First-principles data

compound  case  functional  remark  result
rhodium (111) surface, bare before adsorption, with 8.0 × 10¹⁴ O atoms/cm² adsorbed  removal of one surface atom as Rh(g), A = 0.75 nm² per surface cell  RPBE//r²SCAN+rVV10  not checked against measurements; an upper bound; r2SCAN+rVV10's magnetism here may be an artefact  removal energy (at the easiest site found, with any ligands taken from the surface) 5.83 eV
surface dissociation step CH3CH2CH3* + * → CH3CHCH3* + H* on Si/Ti-terminated Ti5Si3(0001)  -  optB88-vdW//rev-vdW-DF2  not checked against measurements; the program warned about an electronic state  reaction energy (each species adsorbed separately) -1.65 eV
8-cation-layer free-standing (100) slab of NaCl-type GaN (Fm-3m)  (2×2) surface cell of 36 Å², 2 HF adsorbed per side  r²SCAN+rVV10  not checked against measurements; the film left that phase as it relaxed, and what it became depends on the search  excess stress per face along the cell's 5.96 Å edge (positive if tensile) 21.71 N/m; excess stress per face perpendicular to the cell's 5.96 Å edge (positive if tensile) -8.71 N/m; magnitude of the shear excess stress per face along the cell's 5.96 Å edge 0.01 N/m
second transition state in the aqueous cleavage of the Si-Si bond of SiH(SiH3)(OH)-SiH3 (a cluster model of silicon) by NH2O⁻  3 further explicit waters, etchant at 1 mol/L, associative path; at this point: Si-Si breaks  B3LYP-D4/C-PCM  -  Si-Si distance (bond to the leaving group) 3.366 Å; magnitude of the imaginary frequency 55 cm-1